BaNi5Ge2 in No. 71 was studied in r2SCAN, where its width of hyperbolic range equals 0.00 eV and its mean interband ε2 from 800 to 2500 nm equals 38. Within r2SCAN, LaNiZnAl in No. 160 is found to have a width of hyperbolic range of 0.00 eV and a mean interband ε2 from 800 to 2500 nm of 40. Within r2SCAN, Ta2Nb3B6 in No. 65 is found to have a width of hyperbolic range of 0.00 eV and a mean interband ε2 from 800 to 2500 nm of 37. Within r2SCAN, CaY2Au4In in No. 166 is found to have a width of hyperbolic range of 0.00 eV and a mean interband ε2 from 800 to 2500 nm of 46. Within r2SCAN, SrCaAl in No. 63 is found to have a width of hyperbolic range of 0.00 eV and a mean interband ε2 from 800 to 2500 nm of 29. YMg9Cu2 in No. 141 was studied in r2SCAN, where its width of hyperbolic range equals 0.00 eV and its mean interband ε2 from 800 to 2500 nm equals 63. Y2Pd2Cu in No. 71 was studied in r2SCAN, where its width of hyperbolic range equals 0.00 eV and its mean interband ε2 from 800 to 2500 nm equals 39. Within r2SCAN, WCo8 in No. 139 is found to have a width of hyperbolic range of 0.00 eV and a mean interband ε2 from 800 to 2500 nm of 49.